AlTlSe<sub>2</sub> (space group I4/mcm, no. 140); a fit to the RPA's screening (on r²SCAN's bands); range-separation parameter 1.18 Å⁻¹